DFT results

crystal  space group  method  net spin moment [μB/atom]
tetragonal Ru$_{2}$SnTi  I4/mmm, #139  r2SCAN+rVV10  0.0
Al2Si2O7  C2/m  HSE06  0.0
β-AgMgSb  -  r2SCAN  0.0
monoclinic GeMn$_{2}$O$_{8}$Zn$_{2}$  C2/m, #12  r2SCAN  0.0
rhombohedral Ca$_{2}$NbO$_{6}$Sc  R3, #146  r2SCAN  0.0
tetragonal Ga$_{5}$W$_{2}$  P4/mbm, #127  r2SCAN+rVV10  0.0
triclinic Ag$_{3}$Cu$_{3}$P$_{2}$S$_{8}$  P1, #1  r2SCAN  0.0
In4AsP3  Amm2  r2SCAN+rVV10  0.0
orthorhombic BCuS$_{2}$  Pna2$_{1}$, #33  r2SCAN  0.0
tetragonal CdO$_{2}$  P4$_{2}$/mnm, #136  r2SCAN  0.0
orthorhombic Ca$_{2}$OSiY  Pnma, #62  r2SCAN  0.0
rhombohedral GeMg$_{4}$O$_{6}$  R$\bar{3}$m, #166  HSE06  0.0